## HfSiO4 (I41/amd)
G0W0+BSE results
electron–hole binding energy of the lowest direct excitonic state: 0.991 eV
E_opt (first bright exciton): 7.736 eV
refractive index at 589 nm including excitonic effects: 1.894

## Sr2Au3Ge (R-3m)
HISS results
DOS within ~0.2 eV of E_F: 0.403 states/eV per atom

## Pd8Te (I4/mmm)
optB88-vdW results
remark: doubtful: it includes the strain energy of another functional's geometry
formation energy from the elements: -0.05 eV atom⁻¹

## CuPt2 (I4/mmm)
HSE06 results
DOS within ~0.2 eV of E_F: 0.754 states/eV per atom
average electron speed at the Fermi level: 5.148 10⁵ m/s